Compound & Space group & Functional & G [GPa] & Tensile modulus [GPa] \\
\hline
tetragonal In$_{2}$GeS & I$\bar{4}$2d & r2SCAN & 23 & 60 \\